Computed values

glassy InGaZnO4, O atom (of a hydroxyl; neighbours Ga at 1.90 Å (which has 4 O), In at 2.29 Å (5 O); H at 0.985 Å; 0.98 Å from the defect) at interstitial H (charge +1; as a hydroxyl; nearest metals Ga at 2.4 Å, Zn at 2.5 Å, In at 2.7 Å, Ga at 2.8 Å and In at 3.1 Å); HSE06 ΔSCF on r2SCAN geometries (remark: a learned potential made the glass; without the cell's charged background, about 0.2 eV higher per unit of positive charge); O 1s XPS binding energy shift vs. the mean over O atoms in the defect-free film: 1.18 eV
cuprite (Cu2O), O-site N (NO), charge -1, Td symmetry; HSE06 at r2SCAN's lattice; average distance between the defect N atom and 4 neighboring Cu atoms: 1.811 Å